## Ti2Si [P4/nmm]
WC results
density of states within about 0.2 eV of the Fermi level: 0.910 states/eV per atom

## trigonal Ga4 N1 P2 Sb1 [P3m1]
DFT-PBEsol results
density of states within about 0.2 eV of the Fermi level: 0.141 states/eV per atom

## TiIr [P4/mmm]
MS-B86bl results
density of states within about 0.2 eV of the Fermi level: 0.853 states/eV per atom
mean Fermi velocity: 4.483 10⁵ m/s

## TaSi [Cmcm]
MS-B86bl results
density of states within about 0.2 eV of the Fermi level: 0.508 states/eV per atom

## β-molybdenum digermanide [I4/mmm], -2.4% uniaxial strain parallel to [100]
rSCAN results
density of states within about 0.2 eV of the Fermi level: 0.195 states/eV per atom
mean Fermi velocity: 4.086 10⁵ m/s
energy relative to the unstrained cell: 8.423 meV/atom
uniaxial stress, positive in tension: -7.337 GPa

## tetragonal Au4 V1 [I4/mmm], biaxially strained by -3% in the (001) plane
DFT-PBEsol results
density of states within about 0.2 eV of the Fermi level: 0.568 states/eV per atom
mean in-plane stress, positive in tension: -4.811 GPa

## L12 NbRu₃, biaxially strained by -2.4% in the (111) plane, cell otherwise fixed
DFT (r2SCAN) results
density of states within about 0.2 eV of the Fermi level: 0.965 states/eV per atom
mean Fermi velocity: 5.452 10⁵ m/s
energy relative to the unstrained cell: 39.43 meV/atom
mean in-plane stress, positive in tension: -19.39 GPa

## rhombohedral Ca2 Pd3 Sb1 [R3̄m]
PBEsol+SOC results
density of states within about 0.2 eV of the Fermi level: 0.485 states/eV per atom